At the DFT-r2SCAN level, beta-quartz SiO2 (biaxial ε∥ = +1%, (11-20) plane) shows a cell parameter a of 5.087 Å, a c-axis length of 5.600 Å, a theoretical density of 2.410 g/cc, an average nearest-neighbour interatomic distance of 1.612 Å, a shortest Si–X distance (X in the first shell) of 1.610 Å and a first-shell Si bond distance (max.) of 1.614 Å. Experimentally, unstrained SiO2 (β-quartz, P6222) has a = 4.999, c = 5.459 Å and a density of 2.53 g/cm³ (high-temperature form).
According to PBE+D3(BJ), AgGaS2 (P-6m2, no. 187) has an electronic DOS in a window of about ±0.2 eV centered on the Fermi energy of 0.372 states/eV per atom.
According to SevenNet-l3i5 (machine-learned potential), GeBiSbTe4 (P2, no. 3) (biaxial ε∥ = +2.4%, (001) plane) has a V/N of 34.7 Å³ per atom.
According to PET-OMat-S (machine-learned potential), HfWO5 (Pmn21, no. 31) (-1.2% axial strain in the [100] direction) has an energy difference ΔE with respect to the unstrained lattice of 1.687 meV per atom and a σ (uniaxial, tension positive) of -3.111 GPa.
According to DFT-PBE, Pb2SnSe3 (P-3m1) (on the lattice of Pb2SnS3) has a bulk elastic modulus of 72 GPa.
According to DFT-PBE, Co2CrCGe (Cmcm) has a calculated band gap on the k-point mesh, which may exceed the true gap (0 if below 0.1 eV) of 0.00 eV.
At the DFT-PBEsol level, a freestanding sheet of Bi2SeTe2 (uniaxial strain of +2% in the sheet plane, transverse to the shortest primitive vector, no Poisson relaxation) shows a calculated lowest direct bandgap of 1.071 eV.
At the DFT-PBEsol level, Ni (Fm-3m, no. 225) shows a ΘD (elastic) of 513.7 K. Experimentally, it has a Debye temperature of 450 K (low-temperature value).